Calculated properties

cubic hafnium mononitride (Fm-3m, #225), W diffusion by exchange with a vacancy, substitutional on the Hf site, paired with V_Hf | optB86b-vdW on r2SCAN geometries (remark: not checked against measurements; activation energies built on it missed their lab check) | 3D migration barrier 4.32 eV | highest saddle-point energy for solute jumps, relative to the most stable solute–vacancy pair 4.32 eV
orthorhombic dinickel silicide (Pnma, #62), Si interstitial (Si<sub>i</sub>) | r2SCAN (remark: this method missed its lab check on diffusion in compounds; its lowest form is Si on Ni's site plus Ni interstitial) | migration energy along a 0.95 eV | sum of defect formation energy and migration barrier along a, stoichiometric crystal at 300 °C 5.22 eV | E<sub>m</sub> (∥ a) from the lowest metastable minimum on the path 0.40 eV | activation energy for migration along [010] 0.85 eV | activation energy for diffusion along b (formation + migration), stoichiometric crystal at 300 °C 5.12 eV | E<sub>TS</sub> for migration along [010], with the unreconstructed defect as the energy zero 0.30 eV
the Ti adatom on Si-terminated C49 TiSi2(010), ideal cut, lowest-energy termination | RPBE (remark: the same calculation in r2SCAN missed its lab check on pure metals' adatoms; its lowest form is Si vacancy plus Ti on Si's site plus 2 × Si adatom; a lower path may exist; this ideal face wouldn't be stable in equilibrium) | migration energy E<sub>m</sub> for motion along [100] 0.70 eV | Q<sub>∥</sub> (E<sub>f</sub> + E<sub>m</sub>) for diffusion parallel to [100], stoichiometric crystal at 300 °C 1.48 eV | relative saddle energy (path ∥ [100], unreconstructed defect taken as zero) 0.22 eV | E<sub>m</sub> (⊥ [100]) 0.76 eV | E<sub>a</sub> of diffusion ⊥ [100], formation energy included, stoichiometric crystal at 300 °C 1.54 eV | ΔE<sub>mig</sub> (⊥ [100], relative to lowest metastable state on path) 0.73 eV
fcc iridium (Fm-3m, #225), vacancy-mediated Cu diffusion on the Ir sublattice, path: the lowest for long-range travel | r2SCAN | diffusion barrier 2.30 eV
tetragonal dititanium nitride (P4<sub>2</sub>/mnm, #136), interstitial Al diffusion | optB86b-vdW on r2SCAN geometries (remark: not checked against measurements) | migration barrier E<sub>m</sub> (∥ [001]) 0.08 eV | 3D migration barrier 2.31 eV | E<sub>sol</sub> of Al at the highest saddle point (μ_Al = E<sub>bulk</sub>) 4.44 eV
cubic zirconium trialuminide (Pm-3m, #221), vacancy on the Al sublattice (V<sub>Al</sub>) | RPBE (remark: the same calculation in r2SCAN missed its lab check on diffusion in compounds) | diffusion barrier 0.88 eV | diffusion activation energy Q, E<sub>f</sub> + E<sub>m</sub>, stoichiometric composition at 300 °C 1.42 eV
Si adatom on Ru/Si-terminated Pnma Ru2Si(100), non-reconstructed surface, lowest-γ termination | PBEsol (remark: the same calculation in r2SCAN missed its lab check on pure metals' adatoms; this ideal face wouldn't be stable in equilibrium) | migration energy E<sub>m</sub> for motion along [010] 1.39 eV | E<sub>m</sub> (⊥ [010]) 1.60 eV
fcc gold, vacancy-mediated Ge diffusion on the Au sublattice, path: the lowest for long-range travel | r2SCAN | diffusion barrier 0.35 eV
cubic titanium monocarbide (Fm-3m, #225), W diffusion by exchange with a vacancy, substitutional on the Ti site, paired with V_Ti | HSE06 on r2SCAN geometries (remark: not checked against measurements; a lower, disordered structure isn't counted; a lower path may be missing; a hybrid on so coarse a k-mesh is unreliable in a metal; activation energies built on it missed their lab check) | 3D migration barrier 5.83 eV
in-plane diffusion of the Ni self-interstitial at the Σ5 (310)[001] symmetric tilt GB of CsCl-type NiAl | r2SCAN (remark: not checked against measurements) | ΔE<sub>m</sub> ([001]) 1.31 eV
monoclinic HfO2 (P21/c), As migration by the interstitial mechanism, path: the lowest for long-range travel along one line, charge +3 | HSE06 (remark: not checked against measurements) | diffusion barrier 3.40 eV | volume of migration, defined as +∂E<sub>m</sub>/∂p 4.2 Å^3 | slope of migration energy vs. tensile biaxial strain in the (001) plane -58 meV/% | strain sensitivity of the diffusion (migration) barrier, ∂E<sub>m</sub>/∂ε, uniaxial stress along [100], tension positive -6 meV/%
atomic Si(ads) on the Si-terminated (001) plane of MnP-type RhSi, non-reconstructed surface, lowest-γ termination | PBEsol (remark: the same calculation in r2SCAN missed its lab check on pure metals' adatoms; its lowest form is Si vacancy plus 2 × Si adatom; a lower form of the defect may exist; this ideal face wouldn't be stable in equilibrium) | migration energy E<sub>m</sub> for motion along [010] 0.91 eV | migration energy barrier E<sub>m</sub> along [010] with respect to the path's lowest metastable configuration 0.83 eV